{"formula": "GeInScSe₄", "sg": "#119", "xc": "DFT (PBEsol)", "cell volume per atom [A^3/atom]": 23.4}
{"formula": "SnCdGe2P4", "sg": "Cm", "xc": "WC", "average DOS within approximately ±0.2 eV of the Fermi level [states/eV per atom]": 0.366}
{"formula": "Al₂LaO₆Yb", "sg": "#164", "case": "on the lattice of YYbAl2O6", "xc": "hybrid DFT (HSE06)", "remark": "4f levels left out", "calculated direct gap Eg,dir [eV]": 5.953}
{"formula": "ZnGeN2", "sg": "R-3m", "case": "+1.5% biaxial strain in the (10-10) plane", "xc": "HSE06@PBE", "calculated band gap Eg [eV]": 1.54, "measured": "unstrained ZnGeN2 (Pna21): band gap = 3.3 eV (approximate value)"}
{"formula": "HfTi2SiO8", "sg": "Pmmm", "case": "at 5 GPa", "xc": "LAK", "electron band mass [m₀]": 1.10}
{"formula": "O₆Pb₂TiZr", "sg": "#8", "xc": "DFT (PBE)", "remark": "without LO-TO splitting", "maximum zone-center phonon frequency (no LO-TO splitting) [cm-1]": 689}
{"formula": "Fe₃InO₆", "sg": "#146", "xc": "DFT (LDA)", "remark": "doubtful", "electron band mass [m₀]": 3.94}
{"formula": "GeSiO4", "sg": "Cc", "case": "-2.4% biaxial strain in the (001) plane", "xc": "DFT (PBE)", "cell length a [Å]": 5.009, "cell parameter along the b axis [Å]": 8.660, "c lattice constant [Å]": 8.578, "crystal density [g/cm³]": 2.942, "mean nearest-neighbour (NN) spacing [Å]": 1.649, "shortest Si–neighbor distance in the first coordination shell [Å]": 1.622}